{"formula": "hydroxylated m-HfO₂(1̄11) slab with 2.3 singly coordinated and 2.3 bridge-bonded OH groups per nm² of surface", "case": "Hf atom (in C13H17Hf; bonded to 11 C, and to O of the surface) of the adsorbed product of the step O-H* + Hf(MeCp)2Me(OMe) → O-Hf(MeCp)2Me* + MeOH, surface concentration Γ = 0.76 nm⁻²", "xc": "r2SCAN on r2SCAN+rVV10 geometries", "remark": "the product may have lower forms", "Bader atomic charge q(Hf) in the electronic ground state [e]": 2.21, "final-state Bader charge of Hf, including the core-hole charge [e]": 2.13, "gain in QTAIM electron population of the adsorbate due to the core hole (exaggerates the charge transfer)": 0.26}